Calculated properties

Within MACE-MPA-0 (machine-learned potential), hexagonal La₂O₂S (biaxial ε_∥ = +1.5%, (0001) plane) is found to have a minimum optical phonon frequency ω_min at the Γ point (imaginary modes negative) of 84.21 cm-1. Within LDA, BaPbZr2O6 in Amm2 (remark: doubtful: it includes the strain energy of another functional's geometry) is found to have an E_f of -3.24 eV atom⁻¹. A nanosheet of ZrNBr (constrained to the ZrNCl lattice) was studied in HSE06@PBE, where its electron affinity equals 3.98 eV. SiGe in P3m1 ([112̄0] axis strained uniaxially by +1.2%) was studied in GFN1-xTB (tight binding), where its strain energy per atom equals 1.098 meV per atom and its uniaxial tensile stress (negative in compression) equals 1.256 GPa.